Computed values

compound	symmetry	case	functional	remark	result	expt.
ZrS₂ (zirconium(IV) sulfide)	-	two-dimensional structure, on the lattice of SnS2	r²SCAN	-	mean distance to the nearest neighbour 2.565 Å; height between the outermost atoms 2.892 Å; mean distance from the Zr site to its 6 nearest neighbours 2.565 Å	-
Cs₂BaZn₂S₄	C2/m	-	GGA-PBEsol	without LO-TO splitting	highest zone-center phonon 315 cm-1	-
As2Sb2Te3	R-3m	-	optB88-vdW	doubtful	density of states within about 0.2 eV of the Fermi level 0.124 states/eV per atom	-
SnCl₃Br	Pmn2₁	at 2 GPa	MACE-MPA-0+D3(BJ) (machine-learned potential)	-	volume 28.7 Å³/atom	-
BAl3Sb2As2	Cmm2	-	PET-OMat-S (machine-learned potential)	-	volume 23.9 Å³/atom	-
AuCo₂InSn₄	P3̄m1	-	GGA-PBEsol	-	volume 19.9 Å³/atom	-
khatyrkite (Al₂Cu)	-	-2.4% biaxial strain in the (100) plane	HSE	-	calculated band gap 0.00 eV	unstrained Al2Cu (Al2Cu type, I4/mcm): band gap 0 eV (a metal, no gap)
Cs₂Cu₂Cd₂Se₃S	Cm	+0.75% uniaxial strain along [100]	r²SCAN	-	electron effective mass 0.31 m_e	-
Pd₅Ag	C2/m	-1% biaxial strain in the (001) plane	HISS	-	density of states within about 0.2 eV of the Fermi level 0.970 states/eV per atom	-
NiAuIn3	P2/m	-	MACE-MPA-0 (machine-learned potential)	-	formation energy -0.13 eV/atom	-
CrC (chromium monocarbide)	Cmcm	-	GGA-PBEsol	-	volume 7.9 Å³/atom	-
V₇Cr₆	R3̄m	+4.5% biaxial strain in the (0001) plane	r²SCAN	-	volume 13.2 Å³/atom	-
NbAs₂ (niobium diarsenide)	C2/m	-1.2% biaxial strain in the (001) plane	GGA-PBEsol	-	energy relative to the unstrained cell 5.125 meV/atom; mean in-plane stress, positive in tension -3.779 GPa	-
MgNbCo₄Ga₂	P4/mmm	-	GGA-PBEsol	-	magnetic moment 0.13 μB/atom	-
epsilon1-tricopper germanide	-	-	r²SCAN	-	volume 12.4 Å³/atom	-
BaSnV₂O₈	P3̄m1	-	WC	without LO-TO splitting	highest zone-center phonon 968 cm-1	-